DFT results

Task: estimate the r²SCAN result for Cu5CsSe3(100) surface (Pmma, orthorhombic) (thickness t = 14.9 Å).
Answer: ionization potential 4.19 eV